DFT results

* AgZn2AlSe3S (Cm): r²SCAN+rVV10 shear modulus μ 24 GPa, Young's modulus 65 GPa
* IrGe (Pnma, No. 62): r²SCAN shear modulus μ 68 GPa, Young's modulus 182 GPa
* WC-type HfS: r²SCAN+rVV10 shear modulus μ 104 GPa, Young's modulus 257 GPa
* CuAlP4 (P41): r²SCAN+rVV10 shear modulus μ 51 GPa, Young's modulus 128 GPa
* Ca2Ir2Al (Immm, No. 71): r²SCAN shear modulus μ 44 GPa, Young's modulus 116 GPa
* La16Ni7VO24F16 (P1, No. 1): r²SCAN+U shear modulus μ 48 GPa, Young's modulus 125 GPa